Calculated properties

monoclinic Mn$_4$GaAlB$_4$ (No. 12), ε$_{biax}$ = +1.5% in the (010) plane; r2SCAN; density of states within about 0.2 eV of the Fermi level 0.562 states/eV per atom; spin polarisation near the Fermi level -44.40 %; largest spin moment on one atom 2.489 μB